Calculated properties

Within DFT (PBE), Ge7Sn [P3m1] (-3% biaxial strain parallel to (0001)) is found to have a volume of 24 Å³ per atom.

Co2H4Zr [I41/a] was studied in MACE-MPA-0 (machine-learned potential), where its volume equals 8 Å³ per atom.

Within PET-MAD-S 1.6 (machine-learned potential), Cs2MgH2F2 [I4/mmm] (+3% uniaxial strain along [001]) is found to have a volume of 19 Å³ per atom.

Within DFT (PBEsol), Al2AuInP4 [Pmm2] is found to have a volume of 22 Å³ per atom.